Computed values

Compound & Space group & Case & Functional & Result \\
\hline
monoclinic GaVO4 (gallium vanadate) & P2/c & - & r²SCAN & volume 9.6 Å³ per atom \\
tetragonal Ru3WTi4 & P4/mmm & at the lattice parameters of Ti4WCo3 & HSE & computed band gap 0.00 eV \\